DFT results

- cubic Zr3TaC4 [Pm-3m]: DFT-PBEsol formation energy -0.9 eV per atom
- monoclinic Ba2SbVO6 [Pm]: DFT-PBE formation energy -2.3 eV per atom
- cubic Fe4AlGeO8 [F-43m]: DFT (LDA) (remark: doubtful: it includes the strain energy of another functional's geometry) formation energy -1.8 eV per atom
- rhombohedral GaAlN2 [R-3m]: DFT (LDA) (remark: doubtful: it includes the strain energy of another functional's geometry) formation energy -1.0 eV per atom
- monoclinic Li2GaAlO4 [C2/m]: DFT (r2SCAN) (remark: doubtful: it includes the strain energy of another functional's geometry) formation energy -2.6 eV per atom
- monoclinic Ga3AlP2As2 [Cm]: DFT (r2SCAN) (remark: doubtful: it includes the strain energy of another functional's geometry) formation energy -0.5 eV per atom
- rhombohedral Hg5Se2Te3 [R3m]: PET-MAD-S 1.6 (machine-learned potential) formation energy -0.2 eV per atom
- trigonal In2GaP2Sb [P3m1]: DFT-PBE (remark: doubtful: it includes the strain energy of another functional's geometry) formation energy -0.2 eV per atom
- cubic NaLiTi4O8 [F-43m]: SevenNet-l3i5 (machine-learned potential) formation energy -2.8 eV per atom
- orthorhombic SrZrTe6 [Amm2]: DFT-PBE (remark: doubtful: it includes the strain energy of another functional's geometry) formation energy -0.7 eV per atom
- In2AlGaSe4, 2D slab: PBEsol+D3(BJ) formation energy -0.3 eV per atom
- monoclinic Ti2WVO8 [Cm]: DFT-PBEsol formation energy -2.6 eV per atom
- C54 TiGe2 [Fddd]: PBE+rVV10L (remark: doubtful: it includes the strain energy of another functional's geometry) formation energy -0.5 eV per atom
- orthorhombic ZrTiSi2 [Pmn21]: DFT-PBE (remark: doubtful: it includes the strain energy of another functional's geometry) formation energy -0.8 eV per atom
- Y3ThN4 [Pm-3m]: DFT (r2SCAN) formation energy -1.9 eV per atom
- rhombohedral Cs4SnTe3S [R3m]: DFT (r2SCAN) (remark: doubtful: it includes the strain energy of another functional's geometry) formation energy -1.0 eV per atom
- rhombohedral Bi2Se3 [R-3m]: DFT (LDA) (remark: doubtful: it includes the strain energy of another functional's geometry) formation energy -0.3 eV per atom [expt.: formation enthalpy -139.95 kJ/mol, or -0.2901 eV/atom]
- PdTa2S3Se3, sheet: DFT (r2SCAN) (remark: doubtful: it includes the strain energy of another functional's geometry) formation energy -0.9 eV per atom
- cubic Ca6SiGeN2 [Fm-3m]: DFT-PBEsol formation energy -0.8 eV per atom
- hexagonal TiMoN2 [P-6]: PET-OMat-S (machine-learned potential) formation energy -0.9 eV per atom
- monoclinic SnGeSc2Te5 [Cm]: PW91 (remark: doubtful: it includes the strain energy of another functional's geometry) formation energy -0.7 eV per atom
- rhombohedral In5P4As [R3m]: DFT-PBE formation energy -0.2 eV per atom
- rhombohedral K2BiPb3 [R-3m]: PET-OMat-S (machine-learned potential) formation energy -0.2 eV per atom
- TaNb2Co8Ni [Pmm2]: DFT (LDA) (remark: doubtful: it includes the strain energy of another functional's geometry) formation energy -0.3 eV per atom
- tetragonal Ti2Mo2CN [I-4m2]: vdW-DF-C09 (remark: doubtful: it includes the strain energy of another functional's geometry) formation energy -0.8 eV per atom
- cubic Co3Au [Pm-3m]: SevenNet-0 (machine-learned potential) formation energy 0.2 eV per atom
- monoclinic Al8As7Sb [C2]: r²SCAN+rVV10 (remark: doubtful: it includes the strain energy of another functional's geometry) formation energy -0.5 eV per atom
- monoclinic InGaAl3B3N8 [Pm]: WC (remark: doubtful: it includes the strain energy of another functional's geometry) formation energy -0.9 eV per atom
- rhombohedral GeSb2Se4 [R3m], 2D slab, 1L: vdW-DF-cx formation energy -0.2 eV per atom
- monoclinic K2Na3Ag3Se4 [Cm]: WC (remark: doubtful: it includes the strain energy of another functional's geometry) formation energy -0.7 eV per atom
- rhombohedral BiSbTe3 [R3m], 2D slab, 1L: optB86b-vdW (remark: doubtful: it includes the strain energy of another functional's geometry) formation energy -0.1 eV per atom
- TiIrO4 [Cmmm]: DFT (r2SCAN) formation energy -2.1 eV per atom